Computed values

## SrNpN3 (C2/m, #12)
r2SCAN with spin–orbit coupling results
valence-band spin-splitting energy: 0.00 meV
valence-band spin-splitting constant: 0.00 eV Å
magnitude of the conduction-band spin splitting: 0.00 meV
conduction-band spin-splitting constant α: 0.00 eV Å

## BaZnIn4 (Cmcm, #63)
r²SCAN results
Vzz(Ba): -2.50 ×10²¹ V/m²
EFG asymmetry (Ba): 0.37
absolute value of the nuclear quadrupole coupling constant of barium: 14.3 MHz
highest pure quadrupole resonance frequency of barium: 7.30 MHz
Vzz(Zn): 0.18 ×10²¹ V/m²
EFG asymmetry (Zn): 0.23

## SrCr(PO4)2 (C2/m, #12)
r2SCAN+U results
absolute value of the nuclear quadrupole coupling constant of chromium: 24.9 MHz
highest pure quadrupole resonance frequency of chromium: 13.4 MHz
Vzz(P): -2.76 ×10²¹ V/m²
EFG asymmetry (P): 0.62

## Ca2RhZn3Ge4 (P-4m2, #115)
r²SCAN results
volume: 18.7 Å³ per atom

## BaCo2Ga3Al6 (P6/mmm)
r²SCAN results
Vzz(Al): 1.24 ×10²¹ V/m²
EFG asymmetry (Al): 0.52
absolute value of the nuclear quadrupole coupling constant of aluminum: 4.40 MHz
highest pure quadrupole resonance frequency of aluminum: 1.26 MHz

## RbK(OH)Cl (P2_1/m, #11)
HSE results
calculated band gap: 5.41 eV

## TaV2Si6 (C222, #21)
r²SCAN results
density of states at the Fermi energy including spin-orbit interaction: 0.48 per eV per atom
binding energy per atom relative to free atoms (SOC included): 5.40 eV atom⁻¹

## Hg3SnSe2F6 (P-3m1, #164)
HSE results
calculated band gap: 3.50 eV

## HfAsSe (Immm, #71)
r²SCAN results
density of states at the Fermi level: 0.14 per eV per atom

## Zn3Ga2Se6 (R3)
r2SCAN shifted to the HSE06 gap results
zero-frequency electronic refractive index: 2.51
electronic dielectric constant: 6.32
optical constant n at 589 nm: 2.71
optical birefringence (λ → ∞): 0.022
birefringence (λ = 589 nm): 0.050
photon energy hν at the 1 per micron onset of direct absorption: 2.33 eV

## NiPSe4 (C2/m, #12)
r2SCAN+rVV10 results
B0: 42 GPa

## La4Se7S (P1)
r2SCAN+rVV10 results
calculated Eg (direct): 0.95 eV